{"compound": "WSe₂, 6 layers, AbA CaC AbA BcB CaC AbA stacking", "system": "stacking listed bottom to top, anions in uppercase", "method": "HSE06 on r²SCAN+rVV10 geometries", "remark": "not checked against measurements", "layer-resolved VBM weight (layer 6, numbered bottom to top) [%]": 14, "conduction-band minimum (CBM) located 0.56 of the way from Γ to K, measured from the upper-surface vacuum level [eV]": -3.737, "CBM weight on layer 1 from the bottom [%]": 12, "CBM weight on layer 2 from the bottom [%]": 37, "CBM weight on layer 3 from the bottom [%]": 31, "CBM weight on layer 4 from the bottom [%]": 15}